## SnSb2Te4 (R-3m, rhombohedral), Tl_Sn center, 1 out of 4
LDA results
theoretical gap between filled and empty levels: 0.000 eV